According to r2SCAN+SOC, Mo4 N8 Ti1 V2 Zr1 in C2/m has an electronic DOS in a window of about ±0.4 eV centered on the Fermi energy of 0.432 states/eV per atom.
According to GGA-PBEsol, a neutral Ru interstitial in La1 Ru1 Sn1 in C2/m (36 atoms per supercell) has an electronic DOS in a window of about ±0.4 eV centered on the Fermi energy of 0.585 states/eV per atom.
At the GGA-PBEsol level, neutral interstitial C in Nb1 Pt9 Zr2 in P4/mmm (24 atoms per supercell) (remark: doubtful: the average over energy may be far from the value at the Fermi level itself, and can even change the other way) shows an electronic DOS in a window of about ±0.4 eV centered on the Fermi energy of 0.461 states/eV per atom.
At the GGA-PBEsol level, the neutral Cu vacancy in Al3 Cu1 Rh4 in R-3m (32 atoms per supercell) shows an electronic DOS in a window of about ±0.4 eV centered on the Fermi energy of 0.403 states/eV per atom.